DFT results

According to PET-OMat-S (machine-learned potential), AuCuSb$_{2}$ (10$\bar{1}$0) (P$\bar{3}$m1) (t$_{film}$ = 11.1 Å) has an E$_{surf}$ of 0.34 J/m2. At the LAK level, Al$_{5}$PAs$_{3}$Sb (11$\bar{2}$0) (R3m) (t$_{film}$ = 8.2 Å) (remark: doubtful: it includes the strain energy of another functional's geometry) shows an E$_{surf}$ of 0.77 J/m2. According to r2SCAN+rVV10, Pb$_{2}$SnSe$_{3}$ (11$\bar{2}$0) (P$\bar{3}$m1) (t$_{film}$ = 10.7 Å) has an E$_{surf}$ of 0.59 J/m2. According to DFT-PBE, the (110) surface of zinc-blende HfC (F-43m) (7.1 Å film) has an E$_{surf}$ of 1.97 J/m2. Experiment gives HfC (phase not stated) a mean surface energy of 1.825 J/m² (1773 K, multiphase equilibrium).